DFT results

We ran r2SCAN+SOC on In4NSb3 [P3m1] (remark: doubtful: it includes the strain energy of another functional's geometry) and found that its formation enthalpy is 0.1 eV per atom.

We ran PBEsol on D022 TaPt3 [I4/mmm] and found that its formation enthalpy is -0.7 eV per atom.

We ran r2SCAN on Ge4As3PSe4 [P1] (remark: doubtful: it includes the strain energy of another functional's geometry) and found that its formation enthalpy is -0.1 eV per atom.

We ran PBEsol on ReTiB2 [Amm2] and found that its formation enthalpy is -0.8 eV per atom.

We ran MACE-MPA-0 (machine-learned potential) on Fe2CoPd2Ni [P4mm] and found that its formation enthalpy is 0.0 eV per atom.

When SnSiP2 [I-42d] is calculated with vdW-DF, the formation enthalpy is 0.0 eV per atom.

We ran r2SCAN-L on CaAgAs [F-43m] and found that its formation enthalpy is -0.6 eV per atom.

When Ba2Lu2O5 [P4/mmm] is calculated with PBEsol, the formation enthalpy is -3.1 eV per atom.

We ran LDA on TiMo2NbC2 [Pm] (remark: doubtful: it includes the strain energy of another functional's geometry) and found that its formation enthalpy is -0.4 eV per atom.

We ran r2SCAN on MoGeAs [P4/nmm] and found that its formation enthalpy is 0.0 eV per atom.

We ran PET-OMat-S+D3(BJ) (machine-learned potential) on SrMgAsI [R-3m] and found that its formation enthalpy is -1.3 eV per atom.

When WMoRu2 [I4/mmm] is calculated with PBEsol, the formation enthalpy is 0.1 eV per atom.